DFT results

Crystal	Symmetry	Case	Functional	Remark	Intragrain lattice thermal conductivity along a for a grain size of 100 nm [W m-1 K-1]	κL along b in a single 100 nm grain [W m-1 K-1]	c-axis κph within one 100 nm crystallite [W m-1 K-1]
strontium calcium magnesium phosphide SrCaMgP2	Cmc21	600 K	r²SCAN+rVV10	-	1.8	1.0	1.4
CaMg2SbN	P4/mmm	600 K	r2SCAN meta-GGA	-	2.5	2.5	1.7
BiTeSe	C2/m	600 K	r²SCAN+rVV10	-	0.46	1.0	0.46
beta-lithium phosphate	Pmn21	300 K	r2SCAN meta-GGA	-	10	7.7	13
strontium cadmium platinum oxide Sr3CdPtO6	R-3c	600 K	r2SCAN meta-GGA	-	1.7	1.7	2.6
barium gallium selenide BaGa2Se4	Cccm	300 K	r²SCAN+rVV10	-	2.9	1.4	1.0
BaGeB2S6	P1	300 K	r2SCAN meta-GGA	-	2.3	1.9	1.8
zinc manganese aluminum sulfide Zn2MnAl3S8	R-3m	600 K	r2SCAN meta-GGA	metallic, and in good metals electrons carry most of the heat; the lattice part leaves out scattering by electrons, so may be too high	3.0	3.0	2.9
LuCu2O4	C2/c	at 300 K	r2SCAN meta-GGA	-	7.0	7.7	7.0
La2(CN2)NCl	Cmmm	at 300 K	r2SCAN meta-GGA	-	1.7	1.8	5.0
WMoSeS3	P3m1	300 K	r²SCAN+rVV10	-	36	36	0.40
CsV3O6(SeO3)2	P63	300 K	r2SCAN meta-GGA	-	2.0	2.0	0.86
WMoTe3Se	P3m1	600 K	r²SCAN+rVV10	-	9.1	9.1	0.26
calcium niobium nitride Ca3NbN3	Cmcm	300 K	r2SCAN meta-GGA	-	3.8	4.1	4.8
SmPS4	I41/acd	600 K	r2SCAN meta-GGA	-	0.80	0.80	0.85
Al2AsP	P-4m2	600 K	r2SCAN meta-GGA	-	14	14	9.7